Calculated properties

Y4MgAg3 in Pmmm, (010) surface; r2SCAN; surface energy γ: 1.0 J m-2
(201) CoScGe surface in Pnma, spin polarization neglected; PBEsol; surface energy γ: 1.9 J m-2
(121) orthorhombic neodymium gallium oxide surface; r2SCAN; surface energy γ: 1.3 J m-2
(131) Ta2TmN4 surface in Cmcm; r2SCAN; surface energy γ: 1.8 J m-2
(10-10) PbK6Se4 surface in P63mc; r2SCAN; surface energy γ: 0.2 J m-2
(110) Ga9Rh3Y2 surface in Cmcm; r2SCAN; surface energy γ: 1.4 J m-2
Fe7Co in R-3m, (02-21) surface; r2SCAN; surface energy γ: 2.7 J m-2
(10-1) double perovskite lanthanum zinc titanate surface; r2SCAN; surface energy γ: 1.2 J m-2
(110) half-Heusler hafnium nickel stannide surface, spin polarization neglected; r2SCAN; surface energy γ: 2.1 J m-2
BaSrMn2O6 in P63/mmc, (11-20) surface; r2SCAN+U; surface energy γ: 1.2 J m-2
(121) In4Te surface in I4/m; r2SCAN+rVV10 (remark: perhaps lowered by a distortion); surface energy γ: 0.4 J m-2
(11-1) pentavanadium octasulfide surface in C2/m; r2SCAN+rVV10; surface energy γ: 0.7 J m-2
(001) yttrium titanium oxysulfide surface in I4/mmm; r2SCAN; surface energy γ: 0.3 J m-2
Ba2SrSb2 in P21/c, (100) surface; r2SCAN+rVV10; surface energy γ: 0.6 J m-2
(111) cadmium tetraphosphide surface in P21/c; r2SCAN; surface energy γ: 0.7 J m-2
(10-2) AlGa2Fe6 surface in C2/m; r2SCAN; surface energy γ: 2.1 J m-2
(0001) BiGeTe3 surface in R-3; r2SCAN+rVV10; surface energy γ: 0.1 J m-2
(101) ThBa3Te7 surface in Imm2; r2SCAN+rVV10; surface energy γ: 0.5 J m-2
Ca3VN3 in Cmcm, (201) surface; r2SCAN; surface energy γ: 1.2 J m-2
(101) Al2Hf3 surface in P42/mnm; r2SCAN; surface energy γ: 1.9 J m-2
ZrTi2Sb in P42/mmc, (211) surface; r2SCAN; surface energy γ: 1.4 J m-2
(101) TmNaGeO4 surface in Pnma; r2SCAN; surface energy γ: 1.1 J m-2
(112) NiNbSi surface in Pnma, spin polarization neglected; r2SCAN; surface energy γ: 2.5 J m-2
Sc2Zr5O13 in P1, (12-1) surface; r2SCAN; surface energy γ: 1.1 J m-2